B2NSb (P3m1); PET-OMat-S (machine-learned potential) (remark: without LO-TO splitting); highest optical phonon frequency at Γ 871 cm^-1